Computed values

crystal  space group  theory  ΔH_f [eV atom⁻¹]
CuTeSeBr  No. 14  r²SCAN+rVV10  -0.26
Rb3Au3Zn4  No. 164  r2SCAN meta-GGA  -0.24
Ta3O2  No. 123  r2SCAN meta-GGA  -1.48
palladium(II) selenide  No. 84  r2SCAN meta-GGA  -0.39
lithium niobate-type zinc metagermanate  -  HSE06 hybrid DFT  -1.57
Pb7Mn2Si6O21  R3c  r2SCAN meta-GGA  -2.26
BaSrAuSb  No. 129  r²SCANh  -1.11
Bi3S4  No. 166  r2SCAN meta-GGA  -0.30